Compound & Space group & Method & Remark & Mean electron mass [m_e] \\
\hline
Au2ZnSiS4 & I-42m & WC & doubtful: the gap is so narrow that the bands may be inverted & 0.07 \\
rhombohedral BaGa2B2O7 & R32 & DFT-PBEsol & - & 0.57 \\
tetragonal In2S2Te & I4_1md & DFT-PBEsol & - & 0.21 \\
tetragonal Cs4Cu3AgPo4 & I-42m & r2SCAN+D3(BJ)-ATM & - & 0.26 \\
tetragonal LiIn3As2Te2 & P-4m2 & DFT (r2SCAN) & - & 0.08 \\
rhombohedral Li3AuSe2 & R-3c & DFT (r2SCAN) & - & 0.31 \\
tetragonal YGa2AlN4 & I-4 & DFT (LDA) & - & 0.25 \\
monoclinic CuCdAlS3 & Cm & DFT (r2SCAN) & - & 0.21 \\
rhombohedral Ga7P5As2 & R3m & DFT-PBEsol & - & 0.19 \\
orthorhombic BaCaCdP2 & Cmc2_1 & DFT-PBEsol & - & 0.35 \\
tetragonal MgCdZn2S4 & P-42m & HLE17 & - & 0.26 \\
cubic LiRbHgTe & F-43m & DFT (r2SCAN) & - & 0.36 \\